Computed values

Formula  Functional  Distance to the closest Cu atom at the energetically most favorable site [angstrom]  Adsorption height at the most stable site, measured from the clean surface's topmost atom [angstrom]  Bader charge in the most favourable adsorption site [e]  Adatom local spin magnetic moment, magnitude, by Hirshfeld analysis at the energetically most favorable site [Bohr magnetons]
a single Cu adatom on Cu(110) under 3% of biaxial tension  r2SCAN+rVV10  2.30  1.08  -0.03  0.00